First-principles data

At the PET-OMat-S+D3(BJ) (machine-learned potential) level, yttrium aluminum nitride (YAlN2) (space group P3m1) shows an average volume per atom of 14 Å^3/atom.
According to rigid-ion Morse (force field), rutile titanium(IV) oxide has a bulk modulus B0 of 227 GPa. When TiO2 (P42/mnm) is measured, the bulk modulus is 210 GPa (rutile).
According to MEAM (force field), intermetallic MnFeNi2 (space group Cmmm) ((100) plane strained biaxially by -1.2%) has an average volume per atom of 11 Å^3/atom.
According to r²SCAN, barium tin titanium oxide (BaSnTi2O6) (space group Amm2) has a formation energy of -3.0 eV/atom.
At the r²SCAN level, K2Ni3O4 (space group C2/c) shows a highest spin moment of any atom of 1.600 Bohr magnetons.
At the GGA-PBEsol level, intermetallic CdPtAgGa (space group F-43m) shows a theoretical density of 12.25 g/cm^3, a mean nearest-neighbour distance of 2.775 Å, a unit cell dimension a of 6.408 Å and an avg. NN distance at the Cd site (8 neighbors) of 2.775 Å.
At the GGA-PBE level, Ga2InP2Sb (space group P3m1) shows a density of states N(E) averaged over approximately EF ± 0.2 eV of 0.128 states/eV per atom.
According to GGA-PBEsol, ordered Ba0.5Sr0.5HfO3 (space group P4/mmm) has an average volume per atom of 14 Å^3/atom.